First-principles data

According to r2SCAN, BaZrO3 (BZO) in #221 (cubic perovskite, uniaxial tension along [100], lateral stresses relaxed) has a true tensile stress (at 1% tensile strain) of 2.68 GPa and a true tensile stress (at 2.5% tensile strain) of 6.25 GPa.
At the r2SCAN level, V (vanadium metal) in #229 (stretched along [111], otherwise unconstrained) shows a true tensile stress (at 1% tensile strain) of 0.51 GPa, a true tensile stress (at 2.5% tensile strain) of 1.69 GPa, a true tensile stress (at 5% tensile strain) of 3.50 GPa, a true tensile stress (at 5.6% tensile strain) of 3.65 GPa, a true tensile stress (at 6.2% tensile strain) of 3.71 GPa and a true tensile stress (at 6.9% tensile strain) of 3.72 GPa.
According to r2SCAN, RhAl (rhodium aluminide) in #221 (stretched along [100], otherwise unconstrained) has a true tensile stress (at 1% tensile strain) of 2.67 GPa, a true tensile stress (at 2.5% tensile strain) of 5.12 GPa, a true tensile stress (at 5% tensile strain) of 7.15 GPa, a true tensile stress (at 7.5% tensile strain) of 10.0 GPa, a true tensile stress (at 10% tensile strain) of 12.8 GPa and a true tensile stress (at 12.5% tensile strain) of 15.2 GPa.
At the optB88-vdW level, P in Cmce (black-phosphorus-type structure, axes a < c < b, in tension along [100], other stresses relaxed) shows a true tensile stress (at 15% tensile strain) of 12.4 GPa, a true tensile stress (at 17.5% tensile strain) of 14.1 GPa and a true tensile stress (at 20% tensile strain) of 15.7 GPa.
At the RPBE level, ordered Ru-for-W substitution (1 per 16 W sites) in W (wolfram) in #229 (W15Ru cell in Pm-3m, no net charge, uniaxial-stress tension in [100], other stress components zero) shows a true tensile stress (at 15% tensile strain) of 23.0 GPa.
According to PBEsol, InAs (indium(III) arsenide) in #216 (stretched along [100] with all other stress components relaxed to a constant 4 GPa hydrostatic pressure, stress and strain in excess of their hydrostatic values) has a true tensile stress (at 15% tensile strain) of 9.14 GPa, a true tensile stress (at 17.5% tensile strain) of 10.7 GPa and a true tensile stress (at 20% tensile strain) of 12.0 GPa.
At the r2SCAN level, ordered Bi-for-P substitution (1 per 8 P sites) in InP (indium(III) phosphide) in #216 (In8P7Bi (F-43m), uncharged cell, stretched in the [111] direction with all other strains free to relax) shows a true tensile stress (at 1% tensile strain) of 1.00 GPa, a true tensile stress (at 2.5% tensile strain) of 2.47 GPa, a true tensile stress (at 5% tensile strain) of 4.82 GPa, a true tensile stress (at 7.5% tensile strain) of 6.97 GPa, a true tensile stress (at 10% tensile strain) of 8.77 GPa and a true tensile stress (at 12.5% tensile strain) of 10.0 GPa.
According to PBEsol, Al3Sc (scandium trialuminide) in #221 (L1_2, 8 GPa constant pressure, tensile load along [111], other stress components relaxed, stress and strain referenced to the state under pressure) has a true tensile stress (at 30% tensile strain) of 25.1 GPa, a true tensile stress (at 32.5% tensile strain) of 25.1 GPa, a true tensile stress (at 35% tensile strain) of 24.9 GPa, a true tensile stress (at 37.5% tensile strain) of 24.6 GPa and a true tensile stress (at 40% tensile strain) of 24.2 GPa.
At the PBEsol level, ordered S-for-Mo substitution (1 per 16 Mo sites) in Mo (molybdenum) in #229 (Mo15S (P4mm), uncharged cell, stretched in the [100] direction with all other strains free to relax) (remark: the cell distorts with no load, and only one orientation of that was followed) shows a true tensile stress (at 15% tensile strain) of 21.5 GPa and a true tensile stress (at 17.5% tensile strain) of 20.7 GPa.
According to RPBE, TaAl3 (tantalum trialuminide) in #139 (D022 structure, uniaxial tension along [100] at a constant hydrostatic pressure of 8 GPa, all other stress components relaxed, stress and strain measured from the hydrostatic state) has a true tensile stress (at 1% tensile strain) of 2.29 GPa, a true tensile stress (at 2.5% tensile strain) of 5.63 GPa, a true tensile stress (at 5% tensile strain) of 11.0 GPa, a true tensile stress (at 7.5% tensile strain) of 15.8 GPa, a true tensile stress (at 10% tensile strain) of 19.6 GPa and a true tensile stress (at 12.5% tensile strain) of 22.4 GPa.
According to PBEsol, ZnS (zinc(II) sulfide) in #216 (stretched along [110], otherwise unconstrained) has a true tensile stress (at 1% tensile strain) of 0.95 GPa, a true tensile stress (at 2.5% tensile strain) of 2.29 GPa, a true tensile stress (at 5% tensile strain) of 4.38 GPa, a true tensile stress (at 7.5% tensile strain) of 6.22 GPa, a true tensile stress (at 10% tensile strain) of 7.82 GPa and a true tensile stress (at 12.5% tensile strain) of 9.15 GPa.
According to r2SCAN+rVV10, MoS2 in P63/mmc (2H polytype, in tension along [10-10], other stresses relaxed) has a true tensile stress (at 30% tensile strain) of 25.0 GPa.
According to PBEsol, RuSi (ruthenium monosilicide) in #221 ([100] tensile test under a steady hydrostatic tensile preload of 2 GPa, otherwise free to deform, stress and strain zeroed after preloading) has a true tensile stress (at 1% tensile strain) of 4.44 GPa, a true tensile stress (at 2.5% tensile strain) of 10.6 GPa, a true tensile stress (at 5% tensile strain) of 19.6 GPa and a true tensile stress (at 7.5% tensile strain) of 25.6 GPa.
According to RPBE, an ordered alloy with Bi on 1 of 16 Cu sites in Cu in Fm-3m (neutral Cu15Bi cell of symmetry Im-3m, in tension along [110], other stresses relaxed) has a true tensile stress (at 1% tensile strain) of 0.82 GPa, a true tensile stress (at 2.5% tensile strain) of 1.79 GPa, a true tensile stress (at 5% tensile strain) of 2.72 GPa, a true tensile stress (at 6.2% tensile strain) of 2.90 GPa, a true tensile stress (at 7.5% tensile strain) of 2.93 GPa and a true tensile stress (at 8.1% tensile strain) of 2.90 GPa.
According to r2SCAN, NiGe (nickel monogermanide) in #62 (MnP prototype, b < a < c setting, [010] tensile loading, other stresses relaxed to zero) has a true tensile stress (at 1% tensile strain) of 1.19 GPa, a true tensile stress (at 2.5% tensile strain) of 2.89 GPa, a true tensile stress (at 5% tensile strain) of 5.72 GPa, a true tensile stress (at 7.5% tensile strain) of 8.58 GPa, a true tensile stress (at 8.8% tensile strain) of 9.99 GPa and a true tensile stress (at 10% tensile strain) of 11.3 GPa.
According to r2SCAN, MgO (magnesia) in #225 (stretched along [100], otherwise unconstrained) (remark: past the first instability in r2SCAN) has a true tensile stress (at 10% tensile strain) of 15.0 GPa.
According to r2SCAN, AlP (aluminium phosphide) in #216 (stretched along [100], otherwise unconstrained) has a true tensile stress (at 30% tensile strain) of 32.8 GPa.
At the r2SCAN level, Rh2Si in #62 (Co2Si prototype, b < a < c setting, [010] tensile loading, other stresses relaxed to zero) (remark: past the first instability in r2SCAN) shows a true tensile stress (at 20% tensile strain) of 19.5 GPa.
At the PBEsol level, NiSi2 in Fm-3m (fluorite-type structure, in tension along [100], other stresses relaxed) shows a true tensile stress (at 30% tensile strain) of 23.3 GPa, a true tensile stress (at 32.5% tensile strain) of 24.5 GPa, a true tensile stress (at 35% tensile strain) of 25.6 GPa and a true tensile stress (at 37.5% tensile strain) of 26.7 GPa.
According to PBEsol, GaSb (gallium(III) antimonide) in #216 (stretched along [111] with all other stress components relaxed to a constant 8 GPa hydrostatic pressure, stress and strain in excess of their hydrostatic values) has a true tensile stress (at 1% tensile strain) of 1.15 GPa, a true tensile stress (at 2.5% tensile strain) of 2.89 GPa, a true tensile stress (at 5% tensile strain) of 5.71 GPa, a true tensile stress (at 7.5% tensile strain) of 8.40 GPa, a true tensile stress (at 10% tensile strain) of 10.9 GPa and a true tensile stress (at 12.5% tensile strain) of 12.9 GPa.
At the r2SCAN level, CdS (cadmium(II) sulfide) in #186 (wurtzite-type, stretched along [2-1-10] with transverse and shear stresses relaxed to zero) shows a true tensile stress (at 1% tensile strain) of 0.48 GPa, a true tensile stress (at 2.5% tensile strain) of 1.20 GPa, a true tensile stress (at 5% tensile strain) of 2.29 GPa, a true tensile stress (at 7.5% tensile strain) of 3.27 GPa, a true tensile stress (at 10% tensile strain) of 4.19 GPa and a true tensile stress (at 12.5% tensile strain) of 4.98 GPa.
According to r2SCAN, TiAl (titanium monoaluminide) in #123 (L1_0 structure, uniaxial strain normal to (100), lateral lattice fixed) (remark: run without spin, though a magnetic state lies lower at the highest stress; past the first instability in r2SCAN) has a true tensile stress (at 21% tensile strain) of 24.2 GPa, a true tensile stress (at 24% tensile strain) of 24.8 GPa, a true tensile stress (at 27% tensile strain) of 24.9 GPa, a true tensile stress (at 30% tensile strain) of 24.7 GPa and a true tensile stress (at 33% tensile strain) of 24.1 GPa.
At the RPBE level, Si (elemental silicon) in #194 (hexagonal-diamond structure, in tension along [0001], other stresses relaxed) shows a true tensile stress (at 1% tensile strain) of 1.88 GPa, a true tensile stress (at 2.5% tensile strain) of 4.56 GPa, a true tensile stress (at 5% tensile strain) of 8.62 GPa, a true tensile stress (at 7.5% tensile strain) of 12.1 GPa, a true tensile stress (at 10% tensile strain) of 14.9 GPa and a true tensile stress (at 12.5% tensile strain) of 17.0 GPa.
At the PBEsol level, Ru (ruthenium metal) in #225 (stretched along [111] with all other stress components relaxed to a constant 8 GPa hydrostatic pressure, stress and strain in excess of their hydrostatic values) (remark: past the first instability in r2SCAN) shows a true tensile stress (at 5% tensile strain) of 29.3 GPa, a true tensile stress (at 7.5% tensile strain) of 40.3 GPa, a true tensile stress (at 10% tensile strain) of 48.7 GPa, a true tensile stress (at 12.5% tensile strain) of 54.7 GPa, a true tensile stress (at 15% tensile strain) of 58.6 GPa and a true tensile stress (at 17.5% tensile strain) of 60.6 GPa.